Q: What does DFT (r2SCAN) give for NaHg6In (space group Cmmm)?
A: The interband contribution to ε_2 at 0.5 eV is 114, the interband contribution to ε_2 at 0.75 eV is 40, the interband contribution to ε_2 at 1 eV is 25, the interband contribution to ε_2 at 1.25 eV is 23, the interband contribution to ε_2 at 1.5 eV is 20 and the interband contribution to ε_2 at 2 eV is 20.